DFT results

Y$_{2}$CoPtB (P4/mmm) | HSE06 | electronic density of states near the Fermi level (within about 0.2 eV): 0.424 states/eV per atom | Hill shear modulus: 38.59 GPa | VRH Young's modulus: 103.8 GPa | C$_{11}$: 212.5 GPa | C$_{12}$: 53.69 GPa | C$_{13}$: 44.43 GPa
WPt$_{2}$Cu (P4/mmm), +1.5% biaxial (100) strain at constant perpendicular cell length | HSE06 | computed VBM–CBM gap: 0.0 eV
Ce$_{3}$CrN (Pm$\bar{3}$m), lattice parameters set to Ce$_{3}$AlN values | r²SCAN | net magnetization: 1.3 μB per atom
CaTaNO2 (I4/mcm) | r2SCAN+D3(BJ) | reciprocal of the direction-averaged inverse hole effective mass: 0.396 m_0
Ta$_{2}$Nb$_{3}$CN$_{4}$ (P$\bar{6}$m2) | PET-OMat-S (machine-learned potential) | frequency of the lowest Γ-point optical mode (negative values denote imaginary frequencies): 89.19 1/cm
Mg$_{2}$PbS$_{3}$ (P$\bar{3}$m1), -1% biaxial strain parallel to (0001) | M05 | computed VBM–CBM gap: 2.4 eV
SrAl2C2 (P-3m1), +1.6% biaxial strain in the (0001) plane | WC | strain energy E$_{s}$: 6.414 meV atom⁻¹ | mean biaxial stress (tension positive): 4.377 GPa
Pd$_{4}$Al$_{3}$ (Immm) | PBEsol | bulk modulus: 160 GPa
InGa$_{2}$BSb$_{4}$ (Pm), +3% biaxial (001) strain at constant perpendicular cell length | PBEsol (remark: doubtful: the average over energy may be far from the value at the Fermi level itself, and can even change the other way) | electronic density of states near the Fermi level (within about 0.2 eV): 0.077 states/eV per atom
Ge$_{5}$C (P$\bar{6}$m2), lattice parameters set to Si$_{5}$C values | r²SCAN (remark: without LO-TO splitting) | highest optical phonon frequency at Γ: 710 1/cm
Ti$_{2}$MoPd (P4/mmm) | MACE-MPA-0 (machine-learned potential) | C$_{44}$: 42.81 GPa | ν$_{H}$: 0.346 | polycrystalline P-wave velocity: 5.369 km/s | v$_{t}$ (polycrystal): 2.604 km/s | Debye temperature derived from elastic moduli: 346.8 K
WSiC$_{2}$ (Pmc2$_{1}$), lattice parameters set to TiSiC$_{2}$ values | PBEsol (remark: doubtful: it relaxed to a cell whose proportions differ from the given one's by over 8%) | electronic density of states near the Fermi level (within about 0.2 eV): 0.299 states/eV per atom
AlInGa2N2As2 (Pm) | optB88-vdW (remark: doubtful: it includes the strain energy of another functional's geometry) | formation enthalpy: -0.3 eV/atom
YPb$_{2}$BiO$_{6}$ (C2/m) | LDA | cell volume per atom: 15 A^3/atom
MgS (P4$_{2}$/mnm), -1% biaxial strain parallel to (110) | HSE06 | computed VBM–CBM gap: 4.5 eV
CdHgZn4S4Se2 (Cm) | r²SCAN | formation enthalpy: -0.8 eV/atom
PdNiGe (P4/nmm), +0.75% biaxial strain parallel to (110) | PET-OMAD-S (machine-learned potential) | strain energy E$_{s}$: 1.396 meV atom⁻¹ | mean biaxial stress (tension positive): 2.248 GPa
BaAu2BAs (I4mm) | PET-OMat-S (machine-learned potential) | formation enthalpy: -0.3 eV/atom
La$_{2}$Pt$_{4}$ZnAg$_{3}$ (C222), +1% biaxial strain parallel to (100) | HSE06 | electronic density of states near the Fermi level (within about 0.2 eV): 0.274 states/eV per atom | strain energy E$_{s}$: 2.245 meV atom⁻¹ | mean biaxial stress (tension positive): 1.674 GPa
Co$_{8}$N (Fm$\bar{3}$m), +4.5% [001]/[110] shear strain | PBEsol | net magnetization: 1.2 μB per atom
Li$_{2}$Al$_{2}$SSe$_{3}$ (C2) | MACE-MPA-0 (machine-learned potential) | cell volume per atom: 23 A^3/atom
CuHg$_{2}$GaTe$_{3}$S (Cm) | PBEsol | cell volume per atom: 28 A^3/atom
HfNb$_{5}$Pd$_{2}$ (Immm), -1% biaxial strain parallel to (100) | r²SCAN | cell volume per atom: 17 A^3/atom
ZrSi3C4 (R3m) | mBEEF | m$_{e}$*: 0.60 m_0
Ga$_{5}$P$_{3}$Sb$_{2}$ (R3m) | PET-OMAD-S (machine-learned potential) | frequency of the lowest Γ-point optical mode (negative values denote imaginary frequencies): 37.23 1/cm | lattice thermal conductivity (κ$_{xx}$ + κ$_{yy}$ + κ$_{zz}$)/3 at 300 K: 15.51 W/m·K | lattice contribution to the thermal conductivity normal to the c axis at 300 K: 18.03 W/m·K | c-axis phonon thermal conductivity κ$_{ph}$ at T = 300 K: 10.48 W/m·K | mean κ$_{lat}$ of the monoisotopic crystal at T = 300 K: 15.85 W/m·K
CdHgSTe (Pmm2) | PET-MAD-S 1.6 (machine-learned potential) | cell volume per atom: 30 A^3/atom
TiSiC2 (P63mc), -4.5% biaxial strain in the (10-10) plane | HSE06 | computed direct band gap: 1.655 eV
LiVO$_{3}$ (Cm) | PBEsol | static k value: 5 [experiment: LiVO3 (C2/c): static permittivity = 20 (single crystal, along Z)]
Re$_{2}$S$_{2}$SeTe (P3m1) | LDA+SOC (remark: doubtful: it includes the strain energy of another functional's geometry) | formation enthalpy: -0.1 eV/atom
Mg$_{4}$IrAgSn$_{2}$ (P$\bar{6}$m2) | optB88-vdW (remark: doubtful: it includes the strain energy of another functional's geometry) | formation enthalpy: -0.2 eV/atom
Rh4Sn7Pb (P-43m) | HSE06 | computed VBM–CBM gap: 0.0 eV
YPd2Al (R-3m) | PBEsol | electronic density of states near the Fermi level (within about 0.2 eV): 0.521 states/eV per atom | mean Fermi speed: 6.058 10⁵ m/s | Hill shear modulus: 38.27 GPa | VRH Young's modulus: 101.8 GPa | C$_{11}$: 184.1 GPa | C$_{12}$: 96.73 GPa